Computed values

r2SCAN meta-GGA gives ordered BeSn0.5Ge0.5P2 (space group I-4, No. 82) an average LO phonon energy of 44 meV.

r2SCAN meta-GGA predicts that ordered Mg0.125Zn0.875Se (space group F-43m, No. 216) has an average LO phonon energy of 32 meV.

r2SCAN meta-GGA gives Cu2B2Se3S (space group C2) an average LO phonon energy of 52 meV.

r2SCAN meta-GGA predicts that Na3Ca3InP4 (space group P63mc) has an average LO phonon energy of 33 meV.

r2SCAN meta-GGA predicts that Pd2BiLiO4 (space group P4/nmm, No. 129) has an average LO phonon energy of 34 meV.

r2SCAN meta-GGA predicts that ordered Ge0.25Si0.75 (space group P-4m2, No. 115) has an average LO phonon energy of 33 meV.

r2SCAN meta-GGA gives SnAg2SrS4 (space group I222, No. 23) an average LO phonon energy of 22 meV.

r2SCAN+rVV10 and r2SCAN gives GaCsS2-mC16 (space group C2/c, No. 15) an average LO phonon energy of 22 meV.